First-principles data

crystal  symmetry  system  functional  result
BaAuGa3  I4mm, tetragonal  -  r2SCAN  E_form -0.58 eV/atom
LaRhPtAs2  P4/nmm, tetragonal  -  HSE06  calculated band gap 0.00 eV
SrCa5Zn4  P4/mmm  -  r2SCAN  average Bader charge of Ca 1.21 e; average Bader charge of Zn -1.49 e
ZnTiAs2O6  Cm, monoclinic  -  r2SCAN  band gap pressure coefficient 35.0 meV/GPa; calculated V(dE_g/dV) -1.94 eV; calculated slope of the minimum direct gap vs. ln(V/V0) -0.78 eV; inverse volume compressibility 55.4 GPa
ScPtGaGe  C2/m, monoclinic  -  r2SCAN  ρλ figure of merit along the worst transport axis 25.9 ×10⁻¹⁶ Ω m²
CrPSe4  P-1, triclinic  -  r2SCAN+rVV10  EFG Vzz (Cr) -0.73 ×10²¹ V/m²; asymmetry parameter of the electric field gradient at Cr 0.53; magnitude of the Cr quadrupole coupling constant 2.64 MHz; Cr NQR frequency ν_NQR (highest line) 1.38 MHz; EFG Vzz (P) -2.44 ×10²¹ V/m²; asymmetry parameter of the electric field gradient at P 0.51
Eu3CmV4O16  C222, orthorhombic  -  r2SCAN  m*h,a 4.6 m_e
Y2Zn5Sn  Cmcm, orthorhombic  -  r2SCAN  EFG Vzz (Sn) -4.73 ×10²¹ V/m²; asymmetry parameter of the electric field gradient at Sn 0.21
C9H8BrN3O  P-1, triclinic  -  r2SCAN+rVV10  distance to the convex hull 375 meV/atom; crystal binding energy relative to isolated atoms 4.85 eV/atom; density ρ 1.86 g/cm^3
C8H20AlN3  P-1, triclinic  -  r2SCAN+rVV10  ΔE(VB1–VB2) 0.15 eV
Bi3Sb2Te2  C2/m, monoclinic  121Sb Mössbauer spectrum  r2SCAN+rVV10  isomeric shift of Sb referred to InSb -1.57 mm/s; eQV_zz(Sb) -5.28 mm/s; EFG Vzz (Sb) 12.0 ×10²¹ V/m²; asymmetry parameter of the electric field gradient at Sb 0.38
ScZr2Zn5  I4/mmm, tetragonal  -  r2SCAN  imaginary dielectric function ε2 (interband only) at 0.5 eV 51; imaginary dielectric function ε2 (interband only) at 0.75 eV 40; imaginary dielectric function ε2 (interband only) at 1 eV 35; imaginary dielectric function ε2 (interband only) at 1.25 eV 25; imaginary dielectric function ε2 (interband only) at 1.5 eV 20; imaginary dielectric function ε2 (interband only) at 2 eV 18
LaMn6Ge6  Immm, orthorhombic  -  r2SCAN  Fermi-level density of states 0.35 per eV per atom
Y4Co3Zn  Pmm2, orthorhombic  -  r2SCAN  B0 63 GPa
Sc4AuGaO  Cmcm, orthorhombic  -  r2SCAN  average atomic basin volume of scandium from Bader analysis 11.8 Å3; average atomic basin volume of gold from Bader analysis 36.1 Å3; average atomic basin volume of gallium from Bader analysis 33.4 Å3; average atomic basin volume of oxygen from Bader analysis 12.0 Å3
Li3CmSe3  R-3, rhombohedral  -  r2SCAN  max. atomic-sphere spin moment ms 6.75 μB
La2Rh3ZnP4  P-4m2, tetragonal  -  r2SCAN  bare plasma frequency ωpl 4.05 eV; rms Fermi velocity ⟨v_F²⟩^(1/2) 5.88 ×10⁵ m/s; bulk resistivity × electron mean free path 18.3 ×10⁻¹⁶ Ω m²; minimum plasma energy ħω_p 2.47 eV; largest principal plasma frequency 4.64 eV; ρλ along the most favorable axis 14.1 ×10⁻¹⁶ Ω m²
Fe2NbTe3  P21/m  -  r2SCAN+rVV10  net spin moment 0.79 Bohr magnetons per atom
Mg4InSn5  P4/mmm, tetragonal  -  r2SCAN  bare plasma frequency ωpl 7.77 eV; rms Fermi velocity ⟨v_F²⟩^(1/2) 11.5 ×10⁵ m/s; bulk resistivity × electron mean free path 9.98 ×10⁻¹⁶ Ω m²; minimum plasma energy ħω_p 5.56 eV; largest principal plasma frequency 8.67 eV; ρλ along the most favorable axis 8.48 ×10⁻¹⁶ Ω m²
Hf4GaC2P  P-6m2, hexagonal  -  r2SCAN  total DOS at the Fermi energy calculated with SOC 0.32 per eV per atom
C15H12N4O2  P-1  -  r2SCAN+rVV10  per-atom electron population of the occupied N(2p) states 3.6; N 2p-band center vs. VBM (occupied states) -4.71 eV
HfCo4Zn  F-43m, cubic  -  r2SCAN  absorption cross section per unit volume of a small sphere in water from 400 to 700 nm 14 μm²/μm³; absorption cross section per unit volume of a small sphere in water from 700 to 1350 nm 4.5 μm²/μm³
Ag2Cr2O7  P-1  -  r2SCAN  effective mass mn* for electrons 19° away from [11−1] 3.7 m_e; effective mass mn* for electrons 16° away from [101] 4.0 m_e; effective mass mn* for electrons 15° away from [1−1−1] 7.1 m_e
MnNi3Zn4  Immm, orthorhombic  -  r2SCAN  Fermi-level density of states 0.30 per eV per atom
Ba5Ga5Sn  P-6m2, hexagonal  -  r2SCAN  total DOS at the Fermi energy calculated with SOC 0.45 per eV per atom
C30H22N2O2S4  P-1, triclinic  -  r2SCAN + spin-orbit coupling  spin splitting of the valence band 0.00 meV; spin-splitting coefficient αVB 0.00 eV Å; spin-splitting energy ΔE (CB) 0.00 meV; linear spin-splitting coefficient of the conduction band 0.00 eV Å
Mg3Rh2P2  Pbcm, orthorhombic  -  HSE06  calculated band gap 0.00 eV
Y2VO5  P212121, orthorhombic  -  r2SCAN+U  B0 157 GPa
Ba3TeS2  Immm  -  r2SCAN+rVV10  distance to the convex hull 45 meV/atom; crystal binding energy relative to isolated atoms 4.85 eV/atom; density ρ 4.63 g/cm^3; heat of formation with spin-orbit effects included -2.290 eV/atom
Zn2NiMn3O8  C2/m  -  HSE06  largest unsigned sphere-projected magnetic moment among manganese sites 3.34 μB; largest unsigned sphere-projected magnetic moment among nickel sites 1.68 μB; largest unsigned sphere-projected magnetic moment among oxygen sites 0.12 μB
La4AgAl  P4/mmm, tetragonal  -  r2SCAN  net spin moment 0.40 Bohr magnetons per atom
CaNi2Al5  Immm, orthorhombic  -  r2SCAN  reflectance at a wavelength of 450 nm 52 %; reflectance at a wavelength of 550 nm 53 %; reflectance at a wavelength of 633 nm 51 %; reflectance at a wavelength of 650 nm 51 %